Calculated properties

Q: What does binary-encounter-Bethe (BEB) theory on G0W0 levels//ωB97X-D3(BJ) give for gaseous MgCl(NiPr2) (name: chloro(diisopropylamido)magnesium) (remark: not checked against measurements)?
A: The total electron-impact ionization cross section at 50 eV is 25.2 Å², the total electron-impact ionization cross section at 70 eV is 26.3 Å², the total electron-impact ionization cross section at 100 eV is 25.2 Å², the total electron-impact ionization cross section at 200 eV is 19.6 Å², the total electron-impact ionization cross section at 500 eV is 11.3 Å² and the total electron-impact ionization cross section at 1000 eV is 6.80 Å².